Simulation summary

Crystal	Space group	Case	Method	Substitution energy E<sub>sub</sub> [eV]
Rb2LiAlH6	Fm-3m	K substituting for Rb, 1 in 8	DFT (LDA)	-0.08